Simulation summary

zircon (ZrSiO4), La_Zr-N_O complex, charge +1, spin 1/2, about C1 symmetry, nucleus: Si with 3 O at 1.59 to 1.60 Å and 1 N at 1.81 Å, 1.81 Å from the atom with the most spin by HSE06 (remark: a lower, rearranged state exists) → spin density integrated over the atom's Voronoi cell 0.004 electrons, site-projected net spin of s character (PAW sphere) -0.001 electrons, PAW-sphere p spin population of the atom 0.001 electrons, integrated d spin density inside the atomic PAW sphere 0.005 electrons
gaseous SnCl2(OtBu), name: (tert-butoxo)dichlorotin by G0W0@ωB97X-D3(BJ)//ωB97X-D3(BJ) (remark: not checked against measurements) → binding energy of occupied level 13 counted down from the HOMO, degenerate levels counted once 13.4 eV, binding energy of occupied level 14 counted down from the HOMO, degenerate levels counted once 13.5 eV, binding energy of occupied level 15 counted down from the HOMO, degenerate levels counted once 13.6 eV, binding energy of occupied level 16 counted down from the HOMO, degenerate levels counted once 14.4 eV, binding energy of occupied level 17 counted down from the HOMO, degenerate levels counted once 15.4 eV, binding energy of occupied level 18 counted down from the HOMO, degenerate levels counted once 15.8 eV
decomposition of surface-bound SiICH3 to surface-bound CH3 and SiI on silicon-terminated Mo5Si3(110) by harmonic transition-state theory on rev-vdW-DF2 (remark: this method missed its lab check on barriers) → 200 °C forward rate constant, log10(k/s⁻¹) -3.7, 300 °C forward rate constant, log10(k/s⁻¹) -0.9, 400 °C forward rate constant, log10(k/s⁻¹) 1.1, log10 of the reverse reaction rate per site in s⁻¹ at unit coverages and 300 °C 1.9
amorphous Ga-Zn oxide (Ga:Zn = 5:1), H atom (of a hydroxyl; nearest O at 1.027 and 1.48 Å; its O has Ga at 1.87 Å (which has 4 O), Zn at 2.01 Å (4 O), Zn at 2.19 Å (5 O)) at interstitial H (charge -1; as a hydroxyl; nearest metals Ga at 2.4 Å, Zn at 2.5 Å, Zn at 2.5 Å, Ga at 2.6 Å and Ga at 2.7 Å) by LAK on r2SCAN geometries (remark: such values missed their lab check, which had only other elements; a learned potential made the glass; metals trap two of the electrons; includes a lasting rearrangement of the glass) → ²H quadrupolar coupling constant (C_Q) 0.130 MHz, quadrupolar asymmetry 0.06
cubic ZnS (F-43m) with Cl on 6.25% of the S sites (1.6×10²¹ cm⁻³), periodic array of neutral dopants, at the undoped r2SCAN lattice, no spin-orbit coupling by HSE06 on r2SCAN geometries (remark: not checked against measurements) → number of conduction-band electrons per donor 1, theoretical forbidden energy gap of the dopant-free host 3.355 eV
the reaction Pt(CH3)2(CO)2* → Pt(CH3)(CO)2* + CH3* on Si-terminated PtSi(011) (axes b < a < c) precovered with 15.8 Si per nm², 1.58 nm² cell by harmonic transition-state theory on RPBE//rev-vdW-DF2 (remark: the surface itself rearranges; the barrier may be too high, as the path starts above the reactants' lowest state; the search may have missed a lower arrangement of the layer; may be too fast, as any rise to the separated fragments isn't counted) → 200 °C forward rate constant, log10(k/s⁻¹) 3.4, 300 °C forward rate constant, log10(k/s⁻¹) 4.8, 400 °C forward rate constant, log10(k/s⁻¹) 5.8
gaseous BMe2(OSiMe3), name: dimethyl(trimethylsiloxy)borane by binary-encounter-Bethe (BEB) theory on G0W0 levels//ωB97X-D3(BJ) (remark: not checked against measurements) → total cross section for ionization by electron impact at 100 eV 22.0 Å², total cross section for ionization by electron impact at 200 eV 17.3 Å², total cross section for ionization by electron impact at 500 eV 10.0 Å², total cross section for ionization by electron impact at 1000 eV 6.06 Å²
amorphous ternary oxide containing gallium and zinc in a mole ratio of 2 to 1, O atom (bonded to 2 Ga and 1 Zn; 3.50 Å from the defect) at an O vacancy (charge +2; the missing O was bonded to 2 Ga and 1 Zn; nearest metals Ga at 1.9 Å, Ga at 2.0 Å, Zn at 2.0 Å, Zn at 3.2 Å and Ga at 3.3 Å) by HSE06 on r2SCAN geometries (remark: such values missed their lab check; a learned potential made the glass; includes a lasting rearrangement of the glass) → ¹⁷O C_Q 5.11 MHz
polar orthorhombic hafnium oxide [Pca21], Ta_Hf-Y_Hf complex, spin-1/2 center with charge -1 and roughly C1 symmetry by HSE06 (remark: the electron may be partly the host's own) → total hafnium spin population 0.06 electrons, total oxygen spin population 0.23 electrons, total tantalum spin population 0.71 electrons, total yttrium spin population 0.00 electrons
grain boundary diffusion of Al along the Σ3(112)[1-10] symmetric tilt boundary of fcc Ir by RPBE (remark: the same calculation in r2SCAN missed its lab check) → Al_Ir–V_Ir pair migration barrier along [1-10] 1.35 eV, Al_Ir–V_Ir pair migration barrier along [11-1] 1.60 eV, Al interstitial/interstitialcy migration energy, [1-10] direction 1.42 eV
Mo adatom on single-layer 1T-HfSe2 by r2SCAN+rVV10 → minimum adatom–Se distance at the TS of the lowest-barrier hop 2.43 Å, elevation above the unadsorbed surface's outermost atom at the activated state of the easiest hop 0.28 Å, Bader charge at the saddle point for the most favorable hop 0.45 e, Hirshfeld spin moment (absolute value) of the diffusing adatom at the top of the lowest hopping barrier 1.57 μB
the first intermediate in the aqueous cleavage of the Hf-O bond of Hf(OSiH3)2(OH)-OSiH3 (a cluster model of a silicate of Hf) by HCl, 3 further explicit waters, etchant at 1 mol/L, its parts already together, a path on which the metal first binds the new group; at this point: with the bond whole and a new group other than water on the metal by B3LYP-D4/C-PCM → length of the Hf–O bond to the leaving group 1.996 Å, Hf–Cl distance to the incoming group 2.562 Å, angle between the newly bound group and the leaving group at the reaction center 163 degrees
the aqueous oxidation of the Si-H bond of Si(SiH3)3-H (a cluster model of silicon) by H2O2 with HF, 3 further explicit waters, etchant at 1 mol/L, its parts already together, one-step oxidation by ωB97M-V/SMD//B3LYP-D4 (remark: this method missed its lab check) → electronic energy of the transition state relative to the separated reactants (Si-O forms, H-O forms, Si-H breaks, O-O breaks and 4 H transfers) 104.4 kJ/mol
bare RuO2(110), ordered monolayer of the carboxylic acid C7H6O2 (R-COOH → RCOO* + H*, R = phenyl, H* on a surface anion), 3.4 molecules per nm², 2 per cell by rev-vdW-DF2 (remark: r2SCAN+rVV10's magnetism here may be an artefact; without spin, though the layer may be magnetic) → mean number of adsorbate–substrate bonds 1.5 per molecule, average distance from the adsorbate's O to the surface Ru atoms it is bonded to 2.07 Å
W [Im-3m], ordered alloy with Cr on 1 of 16 W sites, neutral W15Cr cell of symmetry Pm-3m by r2SCAN (remark: good to about 1 Å³) → misfit volume per Cr solute atom with respect to the pure host -3.9 Å3
amorphous ternary oxide containing indium and zinc in a mole ratio of 1 to 1, O atom (of a hydroxyl; neighbours Zn at 1.99 Å (which has 4 O), Zn at 2.02 Å (5 O), Zn at 2.08 Å (4 O); H at 0.985 Å; 0.99 Å from the defect) at interstitial H (charge -1; as a hydroxyl; nearest metals In at 2.2 Å, Zn at 2.3 Å, Zn at 2.3 Å, Zn at 2.5 Å and Zn at 2.8 Å) by r2SCAN (remark: not checked against measurements; a learned potential made the glass; it may ionize in a larger cell; metals trap two of the electrons, and in HSE06 such forms are almost never as stable as charge +1; without the cell's charged background, about 0.2 eV higher per unit of positive charge; with the core hole its sign may differ) → initial-state O 1s core-level binding energy shift relative to the O average in the defect-free film 1.22 eV, initial-state ΔBE(O 1s) vs. the same atom without the defect 0.94 eV